{"compound": "Ga2InP2As", "space_group": "I-4m2", "method": "PET-OMAD-S (machine-learned potential)", "Hill-averaged shear modulus GH [GPa]": 34.38, "modulus of elasticity (Hill average) [GPa]": 88.32, "elastic modulus C11 [GPa]": 122.8, "elastic modulus C12 [GPa]": 28.47, "elastic modulus C13 [GPa]": 52.98, "elastic modulus C33 [GPa]": 100.4}
{"compound": "SnSSe", "system": "two-dimensional crystal, on the lattice of MoSSe", "method": "PBEsol+SOC", "calculated Eg [eV]": 0.00}
{"compound": "BiTaO4", "space_group": "I41/a", "method": "DFT (PBE)", "calculated Eg [eV]": 3.41, "experiment": "BiTaO4 (phase not stated): band gap 2.6 eV"}
{"compound": "CrCu2P2O8", "space_group": "P-1", "method": "r2SCAN meta-GGA", "magnetic moment [μ_B/atom]": 0.00}
{"compound": "SnS2", "space_group": "Pa-3", "method": "PBE+D3(BJ)", "ΔHf [eV/atom]": -0.32, "experiment": "SnS2 (P-3m1): formation enthalpy -154 kJ/mol (298 K)"}
{"compound": "Ta3Nb3Ga4", "space_group": "Amm2", "method": "DFT (PBE)", "ΔHf [eV/atom]": -0.29}
{"compound": "CrGd3Sb5", "space_group": "P63/mcm", "method": "PBE+U", "maximum local spin moment [μB]": 6.910}
{"compound": "In2NP", "space_group": "R3m", "method": "DFT (PBE)", "mean density of states in a window of roughly ±0.2 eV centred on EF [states/eV per atom]": 0.119}
{"compound": "TiSiO4", "space_group": "P2", "system": "+1.5% uniaxial strain along [001]", "method": "rigid-ion Morse (force field)", "strain energy Es [meV/atom]": 0.625, "σ (uniaxial, tension positive) [GPa]": 0.921}
{"compound": "Zn5CdS3Se3", "space_group": "P3m1", "system": "+1.5% shear strain between [1-100] and [11-20]", "method": "HSE06@PBE", "calculated minimum direct energy gap [eV]": 2.065}
{"compound": "CuSc", "space_group": "Pm-3m", "system": "on the lattice of ScAg", "method": "DFT-LDA", "elastic modulus C44 [GPa]": 31.85, "Poisson's ratio (Voigt–Reuss–Hill average)": 0.257, "vL (polycrystal) [km s⁻¹]": 4.371, "polycrystalline shear wave velocity [km s⁻¹]": 2.499, "Debye temperature ΘD from the average sound velocity [K]": 311.6}
{"compound": "Pb4CGe3", "space_group": "Amm2", "method": "DFT (PBEsol)", "ρ_calc [g cm⁻³]": 7.886, "mean NN distance [Å]": 2.518, "lattice parameter a [Å]": 4.258, "b [Å]": 8.611, "c lattice constant [Å]": 12.16, "mean first-shell distance at the Pb site [Å]": 2.535}
{"compound": "Te", "space_group": "C2/m", "method": "DFT (PBEsol)", "remark": "doubtful: the k-mesh, or the interpolation on it, may be too coarse", "mean density of states in a window of roughly ±0.4 eV centred on EF [states/eV per atom]": 0.450}
{"compound": "TaP", "space_group": "P-6m2", "system": "at 2.5 GPa", "method": "DFT (PBEsol)", "mean density of states in a window of roughly ±0.2 eV centred on EF [states/eV per atom]": 0.144}
{"compound": "NbSiC2", "space_group": "P63mc", "method": "DFT (PBEsol)", "elastic modulus C33 [GPa]": 395.6, "elastic modulus C44 [GPa]": 42.17}
{"compound": "ordered Cd0.75Zn0.25S0.75Se0.25", "space_group": "P3m1", "method": "BLYP", "V/N [Å³/atom]": 27.0}